We ran RPBE//r²SCAN+rVV10 on the reaction Ge2H5* → GeH* + GeH4(g) (elimination from an adsorbed fragment; the group's GeH3 leaves with one of its own H atoms) at the two atoms of one dimer (Ge-Ge2H5 and Ge-H) on otherwise H-passivated Si(001)-2×1 surface (2.36 nm² cell) (remark: not checked against measurements) and found that its reaction energy with products at infinite separation is 1.26 eV, its reaction energy, final state = products on the surface before desorption is 1.45 eV and its energy required to desorb the gaseous product is -0.19 eV.
We ran ωB97M-V//ωB97X-D3(BJ) on the gas-phase abstraction MoHCp(CO)3 + OH → MoCp(CO)3 + H2O (remark: this method missed its lab check on transition metals' reaction enthalpies) and found that its enthalpy of reaction at 298 K is -205.6 kJ/mol, its reaction Gibbs energy Δ_rG at 100 °C and 1 bar is -213.0 kJ/mol, its reaction Gibbs energy Δ_rG at 200 °C and 1 bar is -214.6 kJ/mol, its reaction Gibbs energy Δ_rG at 300 °C and 1 bar is -216.0 kJ/mol and its reaction Gibbs energy Δ_rG at 400 °C and 1 bar is -217.2 kJ/mol.
When a C atom (in CO; bonded to O, and to Ni of the surface) of reacted Ni(CO)4 (split into C3NiO3 (on Ni and Si) and CO (on Ni)) on bare NiSi(010), in the setting Pnma, whose b is the shortest axis (coverage 0.89 per nm²) is calculated with r²SCAN+rVV10 (remark: the thin slab distorts; the surface is metastable, as it has a lower form; other products may be lower), the internuclear distance of the carbon-oxygen bond is 1.14 Å, the carbon–nickel bond distance to the surface is 1.79 Å and the perpendicular height above the outermost heavy atom of the adsorbate-free substrate is 2.0 Å.
We ran r²SCAN+rVV10 on an isolated Ni adatom on Al(111) and found that its d(ad–Al), shortest, most stable site is 2.22 Å, its adatom z coordinate at its ground-state site, with the clean surface's topmost atom at z = 0 is 1.37 Å, its size of the adatom's Hirshfeld spin moment at its lowest-energy binding site is 0.00 Bohr magnetons and its E(hcp) − E(fcc) is -0.017 eV.
We ran transition-state theory on r²SCAN+rVV10 on the etch step (*N)2GeF2 + HF(g) + H2O(g) → (*N)GeF3···*NH + H2O(g) (HF adding across the Ge-N back bond, with H2O as the proton's relay; once the site has reacted with 1 HF; Ge in place of the reacting Si atom; the site also has a dative bond to *NH2) on β-phase Si3N4 (0001) surface functionalized with NH2 at 6.0 groups/nm² and NH at 6.0 groups/nm² (1.50 nm² cell) (remark: this method missed its lab check on barriers; a lower adsorbed state, with the proton already passed, may exist) and found that its log₁₀ of the surface reaction rate constant k (s⁻¹) from the adsorbed state at 25 °C is 2.5, its log₁₀ of the surface reaction rate constant k (s⁻¹) from the adsorbed state at 250 °C is 6.1 and its log₁₀ of the surface reaction rate constant k (s⁻¹) from the adsorbed state at 600 °C is 8.1.
When one germanium atom incorporated on the cobalt sublattice of CoSi2 at 0.7 Å below the silicon-terminated (111) face (Ge relaxes off the site) is calculated with rev-vdW-DF2 (remark: this method missed its lab check on pure metals; the thin clean slab is slightly more stable with its upper planes slid), the reaction energy for substituting Ge for Co, consuming solid Ge and forming ferromagnetic solid Co is 1.12 eV and the energy of segregation from the corresponding site 3.8 Å deep to this site (negative if favorable) is -1.25 eV.
We ran r²SCAN ΔSCF on r²SCAN+rVV10 geometries on an N atom (in C8H21N2Si; bonded to H, C and Si, and to Ti of the surface; one of 2 alike) of reacted SiH2(NHtBu)2 (split into C8H21N2Si (on Si and Ti) and H (on Si)) on bare C54-TiSi2(001) (coverage 0.64 per nm²) (remark: its lab check passed, but had no case like this; the thin slab distorts; the surface is metastable, as it has a lower form; other products may be lower) and found that its N 1s binding energy (referenced to the Fermi level, calibrated to one measured line) is 399.13 eV.
We ran ωB97M-V//ωB97X-D3(BJ) on gaseous Si(OH)2(OEt)2 (name: diethoxydihydroxysilane) and found that its O 2p contribution to the hole orbital after ionisation without geometry relaxation is 73 %, its C 2p contribution to the hole orbital after ionisation without geometry relaxation is 18 %, its H 1s contribution to the hole orbital after ionisation without geometry relaxation is 6 % and its RMS radius of the orbital vacated by vertical ionization is 2.1 Å.
When tantalum incorporated at one aluminum lattice site in the surface plane of Al-terminated gamma-phase TiAl(110) (indices of the four-atom cell) is calculated with rev-vdW-DF2, the perpendicular height of tantalum measured from the outermost atoms of the clean surface is 0.03 Å, the Ta offset from the lattice site is 0.03 Å, the distance between Ta and the closest Ti atom is 2.70 Å, the distance between Ta and the closest Al atom is 2.75 Å, the partial charge on Ta from Bader analysis is -0.83 e and the max. host atom displacement is 0.12 Å.
When subsurface interstitial N under the W(110) surface (the most weakly bound atom of an adsorbed layer of 5.3 N atoms/nm² (3 per cell), with the others left on the surface, most stable site up to 2.15 Å deep) is calculated with RPBE on rescaled rev-vdW-DF2 geometries (remark: the same calculation in rev-vdW-DF2 missed its lab check on pure metals), the energy relative to the adsorbed state N* is 2.02 eV.
When a neutral Hf atom interacting with a neutral Pb atom in vacuum (lowest electronic state found, relative to the separate atoms) is calculated with scalar-relativistic MP2 (remark: not checked against measurements), the two-body interaction energy at 1 Å separation is 334.7 eV and the two-body interaction energy at 1.1 Å separation is 214.6 eV.
We ran r²SCAN on r²SCAN+rVV10 geometries on a substrate-free Hf0.5Zr0.5O2 film with a thickness of 8 cation layers, cut parallel to the (011) plane of the polar Pca21 crystal (polar axis c, Hf and Zr in alternate planes, with 3 H2O taken up on each face per 37 Å² cell) (remark: not checked against measurements; sensitive to the arrangement of H) and found that its vacuum level difference between the polar faces (positive minus negative) is -2.30 eV.
We ran scalar-relativistic CCSD(T) on a neutral Ni atom interacting with a neutral Pb atom in vacuum (lowest electronic state found, relative to the separate atoms) (remark: not checked against measurements) and found that its two-body interaction energy at 0.8 Å separation is 492.7 eV and its two-body interaction energy at 0.9 Å separation is 304.9 eV.
We ran r2SCAN meta-GGA on an O atom (bonded to 2 In, 1 Ga and 1 Zn; to 2 In and 1 Ga without the defect; 2.58 Å from the defect) at an O vacancy holding one H (charge +1; as H on metal; the missing O was bonded to 2 In, 1 Ga and 1 Zn; nearest metals Zn at 1.8 Å, In at 2.0 Å, In at 2.1 Å, Ga at 2.8 Å and Ga at 3.5 Å) in a-InGaZnO (In:Ga:Zn = 3:1:2) (remark: such values missed their lab check; a learned potential made the glass) and found that its ¹⁷O C_Q is 2.96 MHz and its η_Q is 0.30.
When mode I cleavage on (210) in cubic ruthenium aluminide (RuAl) (space group Pm-3m) (cut between atomic planes 0.67 Å apart, with Ru outermost on one side and Al on the other) is calculated with r2SCAN meta-GGA (remark: r2SCAN probably overstates the clean faces' magnetism), the max. atomic magnetic moment (rigid opening displacement δ = 0.8 Å) is 0.57 Bohr magnetons, the max. atomic magnetic moment (rigid opening displacement δ = 1.05 Å) is 0.68 Bohr magnetons, the max. atomic magnetic moment (rigid opening displacement δ = 1.4 Å) is 0.80 Bohr magnetons, the max. atomic magnetic moment (rigid opening displacement δ = 1.9 Å) is 0.98 Bohr magnetons, the max. atomic magnetic moment (rigid opening displacement δ = 2.6 Å) is 1.06 Bohr magnetons and the max. atomic magnetic moment (rigid opening displacement δ = 3.6 Å) is 1.02 Bohr magnetons.
We ran r2SCAN meta-GGA on SiO2 (space group P3121) (α-quartz structure, in tension along [10-10], other stresses relaxed) and found that its elastic strain energy per atom under a tensile strain of 1% is 0.3 meV per atom, its elastic strain energy per atom under a tensile strain of 2.5% is 1.8 meV per atom, its elastic strain energy per atom under a tensile strain of 5% is 7.2 meV per atom, its elastic strain energy per atom under a tensile strain of 7.5% is 16.7 meV per atom, its elastic strain energy per atom under a tensile strain of 8.8% is 23.4 meV per atom and its elastic strain energy per atom under a tensile strain of 10% is 31.7 meV per atom.